With LAK, we obtain for trigonal C₂Li₂Pt in #164 (-0.5% uniaxial strain parallel to [112̄0]) a calculated band-gap energy of 0.29 eV.

Calculations on rhombohedral AlIn₄N₃P₂ in #160 with PW91 yield a calculated band-gap energy of 0.00 eV.